An Y_Ge center in α-quartz GeO₂ (charge +2, spin 3/2, about C1 symmetry, nucleus: O with 1 Ge at 1.79 Å, with the most spin) was studied in PBEsol on HSE06 geometries (remark: a lower, rearranged state exists; a state with opposed spins is lower; the ground state is unsure), where its isotropic ¹⁷O hyperfine coupling a equals -6.85 MHz, its axial ¹⁷O hyperfine coupling b (A∥ = a + 2b) equals -33.6 MHz, its quadrupole coupling eQVzz/h of ¹⁷O equals -9.90 MHz and its net spin on the atom (in its Voronoi cell) equals 1.016 electrons.

Within hybrid DFT (HSE06), Lu on Hf's site next to Si on Hf's site in monoclinic HfO2 (space group P21/c) (charge 0, spin 1/2, about C1 symmetry, nucleus: O with 3 Hf at 2.11 to 2.16 Å and 1 O at 2.12 Å, with the most spin) (remark: a lower, rearranged state exists) is found to have an isotropic ¹⁷O hyperfine coupling a of -76.3 MHz, an axial ¹⁷O hyperfine coupling b (A∥ = a + 2b) of -79.9 MHz, a quadrupole coupling eQVzz/h of ¹⁷O of -6.78 MHz, a field-gradient asymmetry η of 0.20, a net spin on the atom (in its Voronoi cell) of 0.485 electrons and a net s spin on the atom (in its PAW sphere) of 0.013 electrons.

Within DD-PBE0 on HSE06 geometries, the (V_O–N_O) defect complex in MgO (charge 0, spin 1/2, about C2v symmetry, nucleus: O with 6 Mg at 2.09 to 2.13 Å, 2.09 Å from the atom with the most spin, mean of 4 alike) is found to have an isotropic ¹⁷O hyperfine coupling a of -16.3 MHz, an axial ¹⁷O hyperfine coupling b (A∥ = a + 2b) of -3.06 MHz, a quadrupole coupling eQVzz/h of ¹⁷O of -0.54 MHz and a net spin on the atom (in its Voronoi cell) of 0.020 electrons.

Within hybrid DFT (HSE06), the (Ge_Ga–Fe_Ga) defect complex in β-Ga₂O₃ (charge +1, spin 5/2, on the Ga site with 4 O at a mean 1.84 Å and the Ga site with 6 O at a mean 2.00 Å, about C1 symmetry, nucleus: O with 3 Ga at 1.85 to 2.09 Å and 1 Fe at 2.10 Å, 2.1 Å from the atom with the most spin) is found to have an isotropic ¹⁷O hyperfine coupling a of -9.69 MHz, an axial ¹⁷O hyperfine coupling b (A∥ = a + 2b) of -2.63 MHz, a quadrupole coupling eQVzz/h of ¹⁷O of -2.77 MHz, a field-gradient asymmetry η of 0.32, a net spin on the atom (in its Voronoi cell) of 0.074 electrons and a net s spin on the atom (in its PAW sphere) of 0.006 electrons.

C on O's site next to Y on Zr's site in monoclinic ZrO2 (space group P21/c) (charge +2, spin 1/2, on the O site with 3 Zr at a mean 2.09 Å, about C1 symmetry, nucleus: O with 1 C at 1.37 Å, 1 Zr at 2.15 Å and 1 Y at 2.30 Å, 1.37 Å from the atom with the most spin) was studied in r2SCAN on HSE06 geometries (remark: in a test radical the isotropic part was over 25% off the all-electron value), where its isotropic ¹⁷O hyperfine coupling a equals -22.2 MHz and its axial ¹⁷O hyperfine coupling b (A∥ = a + 2b) equals -19.9 MHz.

Within DD-PBE0 on HSE06 geometries, a Be_In center in cubic In₂O₃ (charge 0, spin 1/2, on the In site with 6 O at a mean 2.19 Å, about C1 symmetry, nucleus: O with 4 In at 2.16 to 2.28 Å, 2.62 Å from the atom with the most spin) (remark: a lower, rearranged state exists) is found to have an isotropic ¹⁷O hyperfine coupling a of -14.7 MHz, an axial ¹⁷O hyperfine coupling b (A∥ = a + 2b) of -16.4 MHz, a quadrupole coupling eQVzz/h of ¹⁷O of -1.16 MHz and a net spin on the atom (in its Voronoi cell) of 0.092 electrons.

Interstitial H next to interstitial H in ZrSiO4 (space group I41/amd) (charge -1, spin 1/2, about C1 symmetry, nucleus: O with 1 Si at 1.61 Å and 2 Zr at 2.22 to 2.23 Å, 2.23 Å from the atom with the most spin) was studied in PBEsol on HSE06 geometries (remark: this charge is never the stable one), where its isotropic ¹⁷O hyperfine coupling a equals 3.20 MHz, its axial ¹⁷O hyperfine coupling b (A∥ = a + 2b) equals -0.56 MHz and its net spin on the atom (in its Voronoi cell) equals 0.015 electrons.

Mn on Si's site in Si2N2O (space group Cmc21) (charge 0, spin 3/2, about C1 symmetry, nucleus: O with 1 Si at 1.62 Å and 1 Mn at 1.77 Å, 1.77 Å from the atom with the most spin) was studied in r2SCAN on HSE06 geometries (remark: in a test radical the isotropic part was over 25% off the all-electron value), where its isotropic ¹⁷O hyperfine coupling a equals -8.58 MHz and its axial ¹⁷O hyperfine coupling b (A∥ = a + 2b) equals -4.68 MHz.

Within hybrid DFT (HSE06), the (Zn_Al–C_Al) defect complex in α-Al₂O₃ (charge +2, spin 1, about C1 symmetry, nucleus: O with 3 Al at 1.86 to 2.06 Å, 2.73 Å from the atom with the most spin) is found to have an isotropic ¹⁷O hyperfine coupling a of -24.9 MHz, an axial ¹⁷O hyperfine coupling b (A∥ = a + 2b) of -59.1 MHz, a quadrupole coupling eQVzz/h of ¹⁷O of -12.3 MHz, a field-gradient asymmetry η of 0.22, a net spin on the atom (in its Voronoi cell) of 0.759 electrons and a net s spin on the atom (in its PAW sphere) of 0.012 electrons.

Within PBEsol on HSE06 geometries, Ag on Zn's site next to a vacancy of Zn in wurtzite ZnO (space group P63mc) (charge +1, spin 1, about C1 symmetry, nucleus: O with 1 Ag at 1.89 Å and 2 Zn at 1.92 to 1.93 Å, 3.67 Å from the atom with the most spin) (remark: the ground state is unsure) is found to have an isotropic ¹⁷O hyperfine coupling a of -0.19 MHz, an axial ¹⁷O hyperfine coupling b (A∥ = a + 2b) of -0.28 MHz, a quadrupole coupling eQVzz/h of ¹⁷O of -8.36 MHz and a net spin on the atom (in its Voronoi cell) of 0.013 electrons.

Within r2SCAN on HSE06 geometries, the (Cuᵢ–Zr_Si) defect complex in alpha-quartz SiO₂ (space group #154) (charge 0, spin 1/2, about C1 symmetry, nucleus: O with 2 Si at 1.63 to 1.64 Å and 1 Cu at 2.19 Å, 2.19 Å from the atom with the most spin) (remark: this charge is never the stable one; in a test radical the isotropic part was over 25% off the all-electron value) is found to have an isotropic ¹⁷O hyperfine coupling a of -28.6 MHz and an axial ¹⁷O hyperfine coupling b (A∥ = a + 2b) of -2.24 MHz.

A Cr_Ti center in rutile TiO₂ (space group #136) (charge 0, spin 1, about C2 symmetry, nucleus: O with 1 Cr at 1.76 Å and 2 Ti at 2.09 Å, 1.76 Å from the atom with the most spin) was studied in PBEsol on HSE06 geometries, where its isotropic ¹⁷O hyperfine coupling a equals 5.02 MHz, its axial ¹⁷O hyperfine coupling b (A∥ = a + 2b) equals 6.57 MHz, its quadrupole coupling eQVzz/h of ¹⁷O equals 2.23 MHz and its net spin on the atom (in its Voronoi cell) equals -0.044 electrons.